First-principles data

| Compound | Symmetry | Case | Functional | Remark | Result |
|---|---|---|---|---|---|
| PtPdSi2 | Pmc21 | - | GGA-PBE | - | lattice constant a 3.558 Å; lattice constant b 6.099 Å; lattice constant c 5.629 Å; density 9.725 g/cm³; mean distance to the nearest neighbour 2.450 Å; shortest distance from Pt to its first shell of neighbours 2.434 Å |
| ordered W₀.₅Mo₀.₅N | P3̄m1 | - | PET-OMAD-S (machine-learned potential) | without LO-TO splitting | highest zone-center phonon frequency 636 cm-1 |
| L11 PtCu | R3̄m | -1% uniaxial strain along [0001] | optB86b-vdW | - | density of states within about 0.2 eV of the Fermi level 0.438 states/eV per atom; mean Fermi velocity 7.176 10⁵ m/s |
| ordered Sn₀.₃Si₀.₇ | R3m | - | MACE-MPA-0 (machine-learned potential) | - | elastic constant C44 28.57 GPa |